Computed values

| formula | symmetry | method | result |
|---|---|---|---|
| AlTi3In3As7 | R3m | MACE-MPA-0 (machine-learned potential) | elastic stiffness constant C44 5.97 GPa; Poisson's ratio from the Hill-averaged bulk and shear moduli 0.419; isotropic aggregate VP 3.517 km s⁻¹; transverse acoustic velocity vT in polycrystalline form 1.311 km s⁻¹; ΘD (elastic) 150.5 K |
| Sr3OS2 | P-3m1 | SevenNet-0 (machine-learned potential) | elastic stiffness constant C44 37.55 GPa; Poisson's ratio from the Hill-averaged bulk and shear moduli 0.298; isotropic aggregate VP 5.052 km s⁻¹; transverse acoustic velocity vT in polycrystalline form 2.708 km s⁻¹; ΘD (elastic) 311.1 K |
| AgHg2AlS4 | I-42m | PET-OMat-S+D3(BJ) (machine-learned potential) | elastic stiffness constant C44 21.65 GPa; Poisson's ratio from the Hill-averaged bulk and shear moduli 0.380; isotropic aggregate VP 3.760 km s⁻¹; transverse acoustic velocity vT in polycrystalline form 1.652 km s⁻¹; ΘD (elastic) 194.5 K |
| MgAc2O4 | I4/mmm | MACE-MPA-0 (machine-learned potential) | elastic stiffness constant C44 69.32 GPa; Poisson's ratio from the Hill-averaged bulk and shear moduli 0.254; isotropic aggregate VP 5.058 km s⁻¹; transverse acoustic velocity vT in polycrystalline form 2.903 km s⁻¹; ΘD (elastic) 390.2 K |
| ScPdP | F-43m | vdW-DF-cx | elastic stiffness constant C44 61.49 GPa; Poisson's ratio from the Hill-averaged bulk and shear moduli 0.353; isotropic aggregate VP 5.680 km s⁻¹; transverse acoustic velocity vT in polycrystalline form 2.705 km s⁻¹; ΘD (elastic) 348.1 K |
| FeTi2H2 | I4/mmm | PET-OMat-S (machine-learned potential) | elastic stiffness constant C44 65.66 GPa; Poisson's ratio from the Hill-averaged bulk and shear moduli 0.313; isotropic aggregate VP 6.896 km s⁻¹; transverse acoustic velocity vT in polycrystalline form 3.597 km s⁻¹; ΘD (elastic) 564.5 K |
| Zn4Mo | Im-3m | PBEsol | elastic stiffness constant C44 41.13 GPa; largest single-site spin moment (m_max) 1.087 μ_B; Poisson's ratio from the Hill-averaged bulk and shear moduli 0.376 |
| Cu2GaBS4 | I-4 | PET-OMAD-S (machine-learned potential) | elastic stiffness constant C44 61.72 GPa; Poisson's ratio from the Hill-averaged bulk and shear moduli 0.301; isotropic aggregate VP 6.053 km s⁻¹; transverse acoustic velocity vT in polycrystalline form 3.231 km s⁻¹; ΘD (elastic) 427.1 K |